According to MACE-MPA-0 (machine-learned potential), VGeSi [Fdd2] has a V/N of 13.5 Å3/atom. At the DFT-PBEsol level, Sn2Zr3CGe4 [Imm2] shows an average DOS within approximately ±0.2 eV of the Fermi level of 0.339 states/eV per atom. At the DFT-PBEsol level, Al₃GaP₃As [No. 160] ([0001] axis strained by +3%, remaining dimensions unchanged) shows a m_h* (harmonic average over directions) of 0.288 m0, a strain energy per atom of 9.074 meV atom⁻¹ and a uniaxial stress σ (positive in tension) of 4.614 GPa. At the HSEsol level, barium calcium zirconium oxide (BaCaZr₂O₆) [No. 65] shows a calculated smallest direct gap of 4.834 eV.